Calculated properties

## amorphous InGaZnO4 with a low mass density of 5.24 g cm⁻³, O atom (of a hydroxyl; neighbours Ga at 1.96 Å (which has 5 O), Zn at 1.98 Å (4 O); H at 0.968 Å; 0.97 Å from the defect) at interstitial H (charge -1; as a hydroxyl; nearest metals Ga at 2.4 Å, Zn at 2.5 Å, Ga at 3.1 Å, Ga at 3.6 Å and Zn at 3.6 Å)
r2SCAN results
remark: such values missed their lab check; a learned potential made the glass; it may ionize in a larger cell; metals trap two of the electrons, and in HSE06 such forms are almost never as stable as charge +1; includes a lasting rearrangement of the glass; the sign means little, as η is near 1
¹⁷O quadrupole coupling constant (C_Q): -6.40 MHz
electric-field-gradient (EFG) asymmetry η: 0.97